First-principles data

Calculations on oxygen vacancy in 3:1:2 amorphous In-Ga-Zn oxide (In:Ga:Zn cation ratio) (averaged over samples) with r²SCAN + transition-state theory (remark: a learned potential made the glass; not checked against measurements) yield an E_a of defect diffusion in charge state +2, 100–400 °C of 1.39 eV.